{"formula": "Sr2VO3(PO4)", "sg": "Cm", "xc": "DFT-r2SCAN", "remark": "without LO-TO splitting", "top optical phonon [cm⁻¹]": 1074}
{"formula": "ZnMoO4", "sg": "P-1", "case": "electrons", "xc": "HSE06 + SOC", "highest power factor over relaxation time (300 K) [×10¹⁰ W/(m K² s)]": 5.5, "highest power factor over relaxation time (600 K) [×10¹⁰ W/(m K² s)]": 6.9, "highest power factor over relaxation time (900 K) [×10¹⁰ W/(m K² s)]": 6.8}